bare TiN(100), reaction [C4H10O3Si]H* + RuO4 → [C4H10O3Si]ORuO2(OH)* at a full inhibitor layer of butyltrihydroxysilane (bound by Si(nBu)(OH)3 → SiC4H11O3* + ½ H2; 5.6 per nm²), 1.78 nm² cell, gas at 10 Pa | transition-state theory on optB88-vdW//r²SCAN+rVV10 (remark: not checked against measurements; with estimated vibrations) | log10 of net reaction events per site per second at 150 °C, disregarding competing reactions: -7.6 | log10 of net reaction events per site per second at 250 °C, disregarding competing reactions: -6.3 | log10 of net reaction events per site per second at 350 °C, disregarding competing reactions: -5.3
clean W(110), W(CO)6 adsorbed on a full inhibitor layer of (dimethylamino)trimethylsilane (bound by SiMe3(NMe2) → SiC5H14N* + ½ H2; 2.0 per nm²), 1.48 nm² cell | transition-state theory on optB88-vdW//r²SCAN+rVV10 (remark: not checked against measurements; with estimated vibrations) | Arrhenius E$_{a}$ for molecular desorption at 250 °C: 0.51 eV | log10 of the molecular desorption rate constant in s⁻¹ at 150 °C: 10.5 | log10 of the molecular desorption rate constant in s⁻¹ at 250 °C: 11.6 | log10 of the molecular desorption rate constant in s⁻¹ at 350 °C: 12.4
bare Cu(110), reaction Ru(EtCp)2 → Ru(EtCp)* + EtCp* (Ru(EtCp)2 = bis(ethylcyclopentadienyl)ruthenium), 1.08 nm² cell, gas at 10 Pa | transition-state theory on rev-vdW-DF2//r²SCAN+rVV10 (remark: this method missed its lab check on sticking probabilities; crowded by its periodic images; the saddle covers only part of the step; with estimated vibrations) | log10 k$_{fwd}$ (k$_{fwd}$ in s⁻¹, adsorbed reactant) at 250 °C: 1.9
amorphous HfO$_{2}$ with 6.7 OH per 100 Å² of surface, reaction [C3H7O]* + Hf(NMe2)4 → NMe2* + [C3H7O]Hf(NMe2)3 (Hf(NMe2)4 = tetrakis(dimethylamido)hafnium) at a full inhibitor layer of isopropanol (bound by iPrOH + OH* → C3H7O* + H2O; 5.0 per nm²), less one molecule per cell,, 1.19 nm² cell, gas at 10 Pa | transition-state theory on rev-vdW-DF2//r²SCAN+rVV10 (remark: not checked against measurements; an unconfirmed saddle; one patch of a glass that a learned potential made; with estimated vibrations) | log10 k$_{fwd}$ (k$_{fwd}$ in s⁻¹, adsorbed reactant) at 250 °C: -22.6
clean Co(0001), reaction CoCp(CO)2 → Co(CO)2* + C5H5* (CoCp(CO)2 = dicarbonyl(cyclopentadienyl)cobalt) at a full inhibitor layer of (dimethylamino)trimethylsilane (bound by SiMe3(NMe2) → SiC5H14N* + ½ H2; 2.0 per nm²), less one molecule per cell,, 1.47 nm² cell, gas at 10 Pa | transition-state theory on optB88-vdW//r²SCAN+rVV10 (remark: not checked against measurements; from a constrained structure, not a true saddle; other bonds change too; the product can fall back, so it assumes a further step that takes 1 s; with estimated vibrations) | log10 of net reaction events per site per second at 150 °C, disregarding competing reactions: -3.1 | log10 of net reaction events per site per second at 250 °C, disregarding competing reactions: -2.5 | log10 of net reaction events per site per second at 350 °C, disregarding competing reactions: -2.0
amorphous Al$_{2}$O$_{3}$ with 7.2 OH per 100 Å² of surface, reaction Si2H6 → SiH2(SiH3)* + H* (with one of the surface's OH pulled off it and onto the Si, so that the unit has no bond to the surface), 1.11 nm² cell | r²SCAN+rVV10 (remark: this method missed its lab check on barriers; a lower path may exist; one patch of a glass that a learned potential made; the saddle may be that of another motion; the slab has a lower form) | E$_{TS}$ relative to the separated reactants: 0.77 eV
Si-CH$_{3}$-terminated amorphous SiO$_{2}$ (4.1 groups per nm²), tetrakis(ethylmethylamido)hafnium adsorbed, 1.45 nm² cell | r²SCAN+rVV10 (remark: not checked against measurements; one patch of a glass that a learned potential made; the slab may have a lower form) | adsorption energy for molecular (undissociated) adsorption, negative if favourable: -0.86 eV
(2×2) oxygen-covered Ru(0001) surface (¼ ML in threefold hcp sites), full inhibitor layer of butanethiol (bound by BuSH → C4H9S* + ½ H2), 1.76 nm² cell, 5.7 molecules per nm² | rev-vdW-DF2//r²SCAN+rVV10 (remark: r2SCAN+rVV10 missed its lab check on layers' densities and losses) | layer-averaged reaction energy per molecule: -1.62 eV
Si(100)-(2×1), with one H on each dimer atom, carrying the product of Ru(chd)(CO)3 → Ru(chd)(CO)2* + CO, reaction RuH(chd)(CO)2* + H2 → RuH(chd)(CO)(H2)* + CO, 1.18 nm² cell, gas at 10 Pa | transition-state theory on HSE06-D3(BJ)//r²SCAN+rVV10 (remark: not checked against measurements; an unconfirmed saddle; other bonds change too; the saddle may be that of another motion; with estimated vibrations) | Arrhenius E$_{a}$ of the reaction from the adsorbed state at 250 °C: 1.76 eV | log10 k$_{fwd}$ (k$_{fwd}$ in s⁻¹, adsorbed reactant) at 250 °C: -7.1 | log10(k$_{rev}$/s⁻¹) at 250 °C: 9.5 | log10 of the fraction of impinging molecules that react at 250 °C: -19.6
disordered RuO2 layer on Ru(0001), with 3.8 OH per nm² (a model of ruthenium's native oxide), carrying the product of O-H* + Mo(NMe2)4 → O-Mo(NMe2)3* + HNMe2, reaction Mo(NMe2)3* + H2 → MoH(NMe2)2* + HNMe2, 1.57 nm² cell | rev-vdW-DF2//r²SCAN+rVV10 (remark: not checked against measurements; its electronic state is in doubt; one patch of a glass that a learned potential made; the precursor's own reaction is doubtful) | activation energy E$_{a}$ referenced to the adsorbed state: 2.18 eV | E$_{TS}$ relative to the separated reactants: 1.95 eV | adsorbed-product state energy with respect to the isolated reactants: 0.28 eV | ΔE, separated reactants → separated products: 1.05 eV | energy cost of desorbing the volatile by-product: 0.78 eV
clean Mo(110), reaction C11H19O2* + H2 → Hthd + H* at a full inhibitor layer of 2,2,6,6-tetramethyl-3,5-heptanedione (enol) (bound by Hthd → C11H19O2* + ½ H2; 1.3 per nm²), 1.54 nm² cell, gas at 10 Pa | transition-state theory on r²SCAN+rVV10 (remark: this method missed its lab check on layers' densities and losses; a higher saddle may lie on the way) | log10(k$_{rev}$/s⁻¹) at 250 °C: 9.7 | log10 of the fraction of impinging molecules that react at 250 °C: -25.9
NiSi(010) without adsorbates, in the Pnma convention that takes b as the shortest axis, reaction Hf(NMe2)4 → C8H23HfN4* + H* (by C-H scission; Hf(NMe2)4 = tetrakis(dimethylamido)hafnium), 1.13 nm² cell, gas at 10 Pa | transition-state theory on optB88-vdW//r²SCAN+rVV10 (remark: r2SCAN+rVV10 missed its lab check on sticking probabilities; crowded by its periodic images; the slab has a lower form; with estimated vibrations) | Arrhenius E$_{a}$ of the reaction from the adsorbed state at 250 °C: 1.44 eV | log10 k$_{fwd}$ (k$_{fwd}$ in s⁻¹, adsorbed reactant) at 250 °C: -1.4 | log10(k$_{rev}$/s⁻¹) at 250 °C: 9.0 | log10 of the fraction of impinging molecules that react at 250 °C: 0.0
β-Si$_{3}$N$_{4}$(0001) surface terminated with 6.0 Si-H and 6.0 NH groups per nm², reaction Si-H* + Hf(NMe2)4 → Si-NMe2* + HfH(NMe2)3 (Hf(NMe2)4 = tetrakis(dimethylamido)hafnium), 1.50 nm² cell | ωB97M-V//r²SCAN+rVV10 (remark: r2SCAN+rVV10 missed its lab check on barriers) | activation energy E$_{a}$ referenced to the adsorbed state: 1.31 eV | E$_{TS}$ relative to the separated reactants: 0.29 eV
OH-terminated wz-CoO(0001), 5.7 bridge-bonded OH per nm², a model for cobalt's native oxide, reaction Ru(tmm)(CO)3 → C7H5O3Ru* + H* (by C-H scission, and then H2O leaves to the gas; Ru(tmm)(CO)3 = tricarbonyl(trimethylenemethane)ruthenium) at a full inhibitor layer of (dimethylamino)trimethylsilane (bound by SiMe3(NMe2) + H* → SiC3H9* + C2H7N; 2.8 per nm²), 1.40 nm² cell, gas at 10 Pa | transition-state theory on rev-vdW-DF2//r²SCAN+rVV10 (remark: not checked against measurements; an unconfirmed saddle; this method nearly closes the oxide's gap; with estimated vibrations) | Arrhenius E$_{a}$ of the reaction from the adsorbed state at 250 °C: 2.93 eV | log10 k$_{fwd}$ (k$_{fwd}$ in s⁻¹, adsorbed reactant) at 250 °C: -15.3 | log10(k$_{rev}$/s⁻¹) at 250 °C: 10.5 | log10 of the fraction of impinging molecules that react at 250 °C: -34.8
amorphous MoO$_{3}$ with an OH density of 4.1 nm⁻², as a model of native Mo oxide, reaction O-H* + Ru(cymene)(chd) → O-Ru(chd)(cymene·H)* (Ru(cymene)(chd) = (1,3-cyclohexadiene)(p-cymene)ruthenium), 1.46 nm² cell | rev-vdW-DF2//r²SCAN+rVV10 (remark: r2SCAN+rVV10 missed its lab check on barriers; a lower path may exist; a spin crossing wasn't calculated; a structure isn't fully relaxed; its electronic state is in doubt; one patch of a glass that a learned potential made) | activation energy E$_{a}$ referenced to the adsorbed state: 1.71 eV | E$_{TS}$ relative to the separated reactants: 0.12 eV
bare Pt(111), reaction Ru(EtCp)(NC4H4) → C11H12NRu* + H* (by C-H scission; Ru(EtCp)(NC4H4) = (ethylcyclopentadienyl)(pyrrolyl)ruthenium), 1.07 nm² cell, gas at 10 Pa | transition-state theory on r²SCAN+rVV10 (remark: this method missed its lab check on sticking probabilities; a lower, reacted state exists; its electronic state is in doubt) | log10(k$_{rev}$/s⁻¹) at 250 °C: 5.6 | log10 of the fraction of impinging molecules that react at 250 °C: 0.0